- rubidium sodium cobalt bromide (RbNaCoBr4) (space group No. 11): r2SCAN+U+rVV10 mean electron mass 44.00 electron masses
- LiO8RhS2 (space group No. 12): r2SCAN meta-GGA mean electron mass 1.90 electron masses
- cesium potassium silver phosphide (CsK2Ag3P2) (space group No. 166): r2SCAN+rVV10 mean electron mass 0.30 electron masses
- H2Li2N2Zn (space group No. 60): r2SCAN meta-GGA mean electron mass 0.34 electron masses
- rubidium copper plutonium telluride (RbCuPuTe3) (space group No. 63): r2SCAN+rVV10 mean electron mass 6.80 electron masses
- zavaritskite (BiOF) (space group P4/nmm): r2SCAN meta-GGA mean electron mass 0.47 electron masses
- sodium tantalum oxide (NaTaO2) (space group No. 194): r2SCAN meta-GGA mean electron mass 1.30 electron masses
- C18H12Cl3OP (space group P-1): r2SCAN+rVV10 mean electron mass 7.10 electron masses
- Sn2TeSe (space group Pmc21): r2SCAN+rVV10 mean electron mass 0.20 electron masses
- chromium jarosite (Cr3H6KO14S2): r2SCAN+U mean electron mass 2.70 electron masses
- lead mercury sulfide (PbHgS2) (space group No. 166): r2SCAN+rVV10 mean electron mass 0.43 electron masses
- C14H12CoF2O6 (space group No. 14): r2SCAN+rVV10 mean electron mass 14.00 electron masses